Simulation summary

formula & case & functional & remark & quadrupole interaction constant C_Q of the ⁷¹Ga nucleus [MHz] & asymmetry parameter η of the electric field gradient tensor \\
\hline
amorphous In-Ga mixed oxide with a molar In-to-Ga ratio of 1:1 & Ga atom (bonded to 5 O; 3.31 Å from the defect) at interstitial H (charge -1; as H on metal; nearest metals Ga at 1.6 Å, In at 2.0 Å, Ga at 2.7 Å, In at 2.7 Å and Ga at 3.3 Å) & DFT-r2SCAN & such values missed their lab check; a learned potential made the glass; usually not the lowest form at this charge & 11.9 & 0.51 \\